Computed values

Crystal, Case, Theory, Remark, A_iso(³¹P) [MHz], ³¹P dipolar HFC A_dip (A∥ = A_iso + 2A_dip) [MHz]
gallium phosphide (GaP), "missing P atom, charge -2, spin 1/2, about C2 symmetry, nucleus: P with 4 Ga at 2.35 to 2.56 Å, 2.56 Å from the atom with the most spin, mean of 2 alike", DD-PBE0 on HSE06 geometries, this charge is never the stable one; the isotropic part lacks core polarization, 240, 11.3